1. gaseous WCl5(NHtBu), name: (tert-butylamido)pentachlorotungsten: ωB97M-V//ωB97X-D3(BJ) N 2p weight in the hole orbital created by vertical ionization 46 %, Cl 3p weight in the hole orbital created by vertical ionization 33 %, C 2p weight in the hole orbital created by vertical ionization 9 %, W 5d weight in the hole orbital created by vertical ionization 9 %, r.m.s. radius of the orbital that loses an electron on vertical ionisation 2.1 Å